Calculated properties

r²SCAN+rVV10 run on MgHg2Se2S (No. 36), potassium at an interstitial site (remark: may include the filling of a band) finished: insertion voltage for a single K atom = 0.38 V
r2SCAN meta-GGA run on Fe3Al2Si3 (P-1), interstitial K (remark: with one Al atom pushed out of its site) finished: insertion voltage for a single K atom = -7.55 V, change in cell volume induced by one extra potassium atom = 32.9 Å³